crystal, space group, case, method, remark, EA [eV]
KVSe2(11-20), "P63/mmc, no. 194", 8.7 Å film, r²SCAN, "doubtful: the cells may differ in a second way, such as a distortion that only some of them made, so their differences needn't come from the stated change", 3.0